Within r2SCAN+rVV10, thiophene adsorbed on bare monoclinic WO3(001) (coverage 0.92 per nm², intact) is found to have a net Bader charge on the adsorbate of 0.12 e and a vacuum level shift on adsorption of -0.52 eV.
Within LAK on r2SCAN geometries, an O atom (bonded to 3 In and 1 Zn; 3.39 Å from the defect) at an O vacancy (charge 0; the missing O was bonded to 2 In and 1 Ga; nearest metals In at 1.7 Å, In at 1.8 Å, Ga at 2.4 Å, Ga at 3.5 Å and In at 3.7 Å) in InGaZnO4 (amorphous, quench rate = 270 K/ps) (remark: such values missed their lab check; a learned potential made the glass; includes a lasting rearrangement of the glass) is found to have a quadrupole coupling C_Q of ¹⁷O of 1.07 MHz.
An O atom (bonded to 1 In and 2 Ga; 2.69 Å from the defect) at an O vacancy holding one H (charge -1; as H on metal; the missing O was bonded to 1 In and 2 Ga; nearest metals Ga at 1.5 Å, In at 1.6 Å, Ga at 2.3 Å, Ga at 3.3 Å and Zn at 3.6 Å) in amorphous In-Ga-Zn-O (In:Ga:Zn = 1:4:1) was studied in r2SCAN meta-GGA (remark: not checked against measurements; a learned potential made the glass; metals trap two of the electrons, and in HSE06 such forms are almost never as stable as charge +1; without the cell's charged background, about 0.2 eV higher per unit of positive charge; with the core hole its sign may differ), where its initial-state O 1s binding-energy shift (relative to its element's mean in the defect-free film) equals 0.17 eV and its initial-state O 1s binding-energy shift (relative to the same atom without the defect) equals -0.08 eV.
Within PBE0-D3(BJ)//ωB97X-D3(BJ), gas-phase negative ion formation via e⁻ + WClBr2 → WBr2⁻ + Cl (remark: not checked against measurements; a ground state's spin is unsure) is found to have a thermochemical threshold energy at 0 K of 2.37 eV.